Calculated properties

* BaPtSn (space group P213): r2SCAN magnetic moment 0.00 μB/atom
* Na3ScF6 (space group Fm-3m): r2SCAN+rVV10 (remark: without LO-TO splitting) top zone-centre optical mode 578 cm-1
* CaBrCl (space group Pbca): a symmetry test for polarity (on r2SCAN+rVV10's structure) intrinsic ferroelectric switching field Esw 0.0 MV/cm
* LaRhSi (space group P2_13): PBEsol resistivity anisotropy ρ_max/ρ_min 1.00, electron-phonon resistivity at 300 K along the direction of highest conductivity 87.38 micro-ohm cm, ρ(300 K) for 8 nm × 8 nm wire 130.1 micro-ohm cm, Drude scattering time τ at 300 K 12.3 fs, plasma frequency (PBEsol) 2.13 eV, phonon-limited electrical resistivity at 77 K from the Ziman formula 16.88 micro-ohm cm
* NaSbF6 (space group P312): r2SCAN ion-clamped dielectric constant 1.90, lowest optical phonon frequency at Γ 80 cm-1, wavenumber of the highest vibrational mode at the Brillouin zone center with TO–LO splitting 695 cm-1, average polar-mode frequency ⟨ω⟩ 184 cm-1
* cesium hexafluorogermanate (space group Fm-3m): HSE06, of the electrons alone, at long wavelengths double refraction 0.000, n 1.390
* LuAl2Si2 (space group P-3m1): PBEsol ρ(300 K) for 8 nm × 8 nm wire 17.2 micro-ohm cm
* NaMg2Pt2 (space group I4/mmm): r2SCAN ΔHf -0.51 eV atom⁻¹
* CrSb2S4Br (space group C2/m): r2SCAN+rVV10 magnetic moment 0.00 μB/atom
* rubidium thiocyanate (space group P4/nmm): r2SCAN+rVV10 V/N 23.8 Å³/atom
* η-Hf3N2: LDA TD-DFT optical penetration depth δp at λ = 30.4 nm 5.6 nm, TD-DFT optical penetration depth δp at λ = 58.4 nm 10.1 nm, TDDFT reflectance at 30.4 nm 4.6 %, TDDFT reflectance at 58.4 nm 14.8 %
* TlCuThTe3 (space group Cmcm): HSE06 calculated band gap Eg 1.59 eV